Simulation summary

According to HSE06 (partly with r2SCAN force constants) + T-matrix and Boltzmann transport, a Hf-on-Ga substitution (HfGa) in GaN (q = +1, without phonon-carrier scattering, orientational average) (remark: the same calculation in r2SCAN missed its lab check on dopants that give free carriers; the defect's scattering is probably a little low; from a small supercell, whose images affect the defect strongly) has a lattice contribution to the thermal conductivity at room temperature with 1 × 10¹⁷ defects per cm³ of 238 W/m·K, a kL (300 K, defect conc. 1e18 cm⁻³) of 232 W/m·K, a lattice thermal conductivity at room temperature for a defect concentration of 1 × 10¹⁹ cm⁻³ of 197 W/m·K, a lattice thermal conductivity at room temperature for a defect concentration of 1 × 10²⁰ cm⁻³ of 107 W/m·K and a kL (300 K, defect conc. 1e21 cm⁻³) of 35.5 W/m·K. At the rev-vdW-DF2 level, Al(Me-amd)(C2H5)2 adsorbed on Al-terminated θ-CuAl2(001) (Me-amd: N,N'-dimethylacetamidinate) (remark: this method missed its lab check) shows an energy of adsorption (negative = exothermic) of -1.79 eV and a ΔEf [Al(s), CH4(g), NH3(g), H2(g) reference] of 4.35 eV. At the r²SCAN level, N on O's site in amorphous InGaZnO4 of low density (5.24 g/cm³) (at an O site originally bonded to Ga at 1.91 Å, Zn at 1.95 Å, In at 2.17 Å) (remark: a learned potential made the glass; not checked against measurements, and a related check on crystals missed; a single hole may be bound too weakly; one site in one model; the holes would rather be in the valence band) shows a transition level ε(+/0) measured down from the CBM of 1.77 eV and a transition level ε(+/0) measured from the VBM of -0.26 eV. At the rev-vdW-DF2 level, an ordered monolayer of the carboxylic acid C19H38O2 (R-COOH → RCOO* + ½ H2, R = octadecyl) on bare (111)-oriented iridium surface (4.49 × 10¹⁴ molecules/cm², 2 per cell) (remark: not checked against measurements; a thicker slab probably binds a little more strongly) shows a grafting energy per molecule from the vapour onto the ungrafted surface (favourable when negative) of -2.31 eV and a SAM formation energy per area vs the unfunctionalized surface and gas-phase precursor (favorable when negative) of -10.4 eV/nm². At the rev-vdW-DF2//PBE0-D3(BJ) level, the gas-phase reaction CH3CH(CH3)NC(CH3)NC(CH3)CH3 → CH3CHNC(CH3)NC(CH3)CH3 + CH3 (remark: not checked against measurements) shows an enthalpy of reaction at 298 K of 288.5 kJ mol⁻¹. At the HSE06 level, V_Ge near the interface of Si0.5Ge0.5 grown pseudomorphically on Si(001) (3.5 Å deep in Si0.5Ge0.5 from interface 1, site coordinated by 2 Ge and 2 Si) (remark: one site in one model; shallow levels aren't counted; a nearby site is lower; a lower state of another sort isn't counted) shows a q(EF = E_VBM), Si0.5Ge0.5 of 0.00 e and a stable charge state for the Fermi level at the Si0.5Ge0.5 conduction band minimum of -2 e. According to transition-state theory on CCSD(T)//PBE0-D3(BJ), the gas-phase reaction Be(NEtMe)2 → BeH(NEtMe) + MeN=CHMe (remark: not checked against measurements; the saddle lies below the separated products) has a log10 k∞ (s⁻¹) at 200 °C of -4.8, a log10 k∞ (s⁻¹) at 300 °C of -1.6 and a log10 k∞ (s⁻¹) at 400 °C of 0.6. According to RPBE//rev-vdW-DF2, Si3H8 adsorbed on Si-terminated MnP-type RhSi(011) (axes b < a < c) (remark: the same calculation in rev-vdW-DF2 missed its lab check; some starts fell apart, so it may be short-lived) has an energy of adsorption (negative = exothermic) of 0.18 eV and a formation energy relative to SiH4(g) and H2(g) of 0.38 eV. At the PBEsol + non-self-consistent spin-orbit coupling on rescaled r2SCAN geometries level, a suspended (111)-oriented film, 3 nm in thickness, of cubic Mo (space group Im-3m) (thickness of 33 atomic planes) shows a DOS at EF of 0.691 states/(eV atom). At the PW6B95-D3(BJ)//ωB97X-D3(BJ) level, the gas-phase ligand exchange Ir(CH2CHCH2)(CO)3 + SiH2Cl2 → IrCl(CO)3 + SiH2ClCH2CHCH2 (remark: not checked against measurements) shows a ΔH_rxn at 298 K of 23.1 kJ mol⁻¹. At the r²SCAN level, an In atom (with a share of the trapped electrons; neighbours O at 2.15, 2.22 and 2.49 Å; nearest metal Zn at 2.96 Å; 3.93 Å from the defect) at interstitial H (charge -1; as a hydroxyl; nearest metals Zn at 2.4 Å, Zn at 2.4 Å, Zn at 2.6 Å, In at 2.6 Å and In at 2.7 Å) in amorphous In-Ga-Zn-O (In:Ga:Zn = 3:1:2) (remark: not checked against measurements; a learned potential made the glass; it may ionize in a larger cell; metals trap two of the electrons, and in HSE06 such forms are almost never as stable as charge +1; without the cell's charged background, about 0.2 eV higher per unit of positive charge; with the core hole its sign may differ) shows an initial-state chemical shift of the In 1s binding energy from its mean in the defect-free film of 0.02 eV and a defect-induced initial-state shift in the In 1s binding energy of the same atom of -0.29 eV. At the ωB97M-V//ωB97X-D3(BJ) level, the gas-phase dissociation 4-MeOC6H4NH2⁺ → C7H7O (SMILES COc1cc[c]cc1) + NH2⁺ (parent molecule: 4-methoxyaniline) (remark: not checked against measurements) shows a dissociation energy D_0 of 8.64 eV.